the reaction Ru(Me-amd)2(CO)2* → Ru(Me-amd)2(CO)* + CO* on Ru(0001), Me-amd: N,N'-dimethylacetamidinate / optB88-vdW//rev-vdW-DF2 (remark: the same calculation in rev-vdW-DF2 missed its lab check; the barrier may be far too high, as the path may not begin at the reactant's lowest pose) / activation barrier from the adsorbed reactant: 0.25 eV / energy of the transition state relative to the gas-phase reactant: -4.36 eV
H₂O₂* dissociation to 2 OH* on Rh(111) pre-covered with 11.9 O atoms/nm², simulation cell of 1.01 nm² in the surface plane / rev-vdW-DF2 (remark: this method missed its lab check on clean surfaces' barriers) / activation barrier from the adsorbed reactant: 0.43 eV / reverse activation barrier from the separately adsorbed products: 1.61 eV
the reaction Ir(C2H4)2(Cp)* → Ir(cyclo[CCHCHCHCH])(C2H4)2* + H* on Ir(211) precovered with 7.7 O per nm², 1.82 nm² cell / rev-vdW-DF2 (remark: this method missed its lab check on clean surfaces' barriers) / activation barrier from the adsorbed reactant: 0.83 eV
chd* → cyclo[CH₂CHCHCHCHCH]* + H* over molybdenum (110) precovered with 10.7 fluorine atoms per nm², 1.12 nm² cell, chd: 1,3-cyclohexadiene / RPBE//rev-vdW-DF2 (remark: the layer rearranges into a higher form than its reference, and a lower one may exist; the layer has a lower arrangement that the search missed) / activation barrier from the adsorbed reactant: 0.31 eV